Simulation summary

Formula, Space group, System, Method, Remark, Result, observed
LaIr2Al3, No. 63, "neutral antisite iridium on the aluminum sublattice (9-fold site), 24-atom cell, from the pure elements", DFT-PBEsol, -, defect formation energy 1.03 eV, -
Y5ZrN6, No. 12, -, DFT-r2SCAN, -, lattice constant a 5.918 Å; lattice constant b 10.25 Å; lattice constant c 5.915 Å; density 6.087 g/cm³; mean distance to the nearest neighbour 2.360 Å; β of the conventional cell 109.5 °, -
Ba2CdH6, No. 139, "neutral barium-site vacancy, 45-atom cell", DFT-PBEsol, -, calculated widest gap near the Fermi level 1.287 eV; calculated gap between filled and empty levels 0.000 eV, -
Pt2CuAl, P4/mmm, "Zn substituting for Al, 1 in 8", DFT-HSE06, -, density of states within about 0.4 eV of the Fermi level 0.177 states/eV per atom, -
ScCu6O8, No. 225, -, DFT-HSE06, -, density of states within about 0.4 eV of the Fermi level 0.317 states/eV per atom, -
MgTi4O8, No. 119, "neutral oxygen-site vacancy (3-fold site), 26-atom cell, from the pure elements", SevenNet-l3i5 (machine-learned potential), -, defect formation energy 5.24 eV, -
ZrTaC2, R-3m, "V substituting for Zr, 1 in 8", DFT-PBEsol, -, density of states within about 0.4 eV of the Fermi level 0.308 states/eV per atom, -
Ti2Ru, No. 139, -, r²SCAN+rVV10, -, density of states within about 0.2 eV of the Fermi level 0.955 states/eV per atom; mean Fermi velocity 3.082 10⁵ m/s, -
ZnAl2Se4, I-42m, "(101) surface, 9.7 Å film", DFT-HSE06, -, calculated band gap 3.02 eV, "bulk ZnAl2Se4 (I-4): band gap = 3.68 eV (single crystal, 10 K, direct, from A exciton series limit, E||c, excitonic reflection spectra)"
Cs3Ag3As2, No. 166, -, DFT-r2SCAN, -, bulk modulus 21 GPa, -
La2ScRh4Ge3, No. 21, "bismuth on the germanium site (8-fold site), 1 in 9", HISS, -, density of states within about 0.4 eV of the Fermi level 0.388 states/eV per atom, -
Pd4Cu3As, No. 139, "germanium on the arsenic site, 1 in 4", PET-OMat-S (machine-learned potential), -, substitution energy -0.58 eV, -
Cu3As2O8, No. 2, "molybdenum on the arsenic site, 1 in 4", r²SCAN+rVV10, not the ground state, net spin moment of the cell 5 μB; largest spin moment on one atom 0.665 μB, -
CaNiCN, P4/nmm, "(100) surface, 5.1 Å film", DFT (LDA), -, calculated band gap 0.00 eV, -
CsRbHgTe, No. 216, "antimony on the tellurium site, 1 in 8", DFT-r2SCAN, -, substitution energy 2.55 eV, -
ScIn2CrO6, No. 146, -, PBE0, -, calculated widest gap near the Fermi level 4.270 eV; calculated gap between filled and empty levels 4.270 eV; largest spin moment on one atom 2.628 μB, -
Sc2HfB6 (10-10) surface, No. 191, 9.4 Å film, DFT-HSE06, -, work function 3.78 eV, -
Ba5Zn4Ga (110) surface, No. 123, 5.6 Å film, DFT-HSE06, -, calculated band gap 0.00 eV, -
CaPb2Te3, -, "film with its surfaces parallel to the (010) planes, about 10 Å thick, with Zn for the outermost Ca", SCAN+rVV10, -, electron affinity 4.58 eV, -
TiCo2Se3, No. 11, -, DFT-HSE06, -, largest spin moment on one atom 2.060 μB, -
ScTaRuIr, No. 216, "neutral antisite ruthenium on the scandium sublattice, 32-atom cell, from the pure elements", OFR2, doubtful: it includes the strain energy of another functional's geometry, defect formation energy 1.64 eV, -
SrB2C2, I4/mcm, -, PET-OMAD-S (machine-learned potential), -, volume 11.6 Å³ per atom, -
Pt2Cu, No. 156, "palladium on the platinum site (site 1 of 4), 1 in 24", r²SCAN+D3(BJ)-ATM, -, density of states within about 0.4 eV of the Fermi level 0.768 states/eV per atom, -
CoNiInSb, No. 51, "neutral indium-site vacancy, 32-atom cell, from the pure elements", DFT-PBEsol, -, defect formation energy 2.67 eV, -
Ca2Al2O5, Ima2, "Pd substituting for Ca, 1 in 8", DFT (LDA), doubtful: it includes the strain energy of another functional's geometry, substitution energy 7.83 eV, -
RhPt4Cu7, P-3m1, "Au substituting for Cu (site 4 of 4), 3.57% Au", DFT (LDA), -, density of states within about 0.4 eV of the Fermi level 0.555 states/eV per atom, -
ZnBi2F8, No. 12, -, DFT-HSE06, -, energy of formation -2.45 eV per atom, -
Sn6As2Se3S, No. 2, "neutral selenium-site vacancy (site 2 of 2), 36-atom cell", GAM, -, density of states within about 0.4 eV of the Fermi level 0.326 states/eV per atom, -
Y3PtZn3Si2, -, "(10-10) film, about 12 Å thick (on the ordered crystal's own axes), with La for the outermost Y", DFT-HSE06, -, calculated band gap 0.00 eV, -
thortveitite (scandium pyrosilicate), No. 12, "titanium on the silicon site, 1 in 8", DFT-HSE06, -, lattice constant a 6.472 Å; lattice constant b 8.560 Å; lattice constant c 4.751 Å; mean distance from the doped site to its 4 nearest neighbours 1.800 Å; change in volume per atom 1.633 %, -
Ra2MgMoO6, No. 225, "neutral radium-site vacancy, 30-atom cell", DFT-HSE06, doubtful, calculated widest gap near the Fermi level 1.923 eV, -
Mg3IrZn8, No. 8, "neutral magnesium-site vacancy (next to 1 Ir, 3 Mg and 12 Zn), 36-atom cell, from the pure elements", DFT-r2SCAN, -, defect formation energy 1.12 eV, -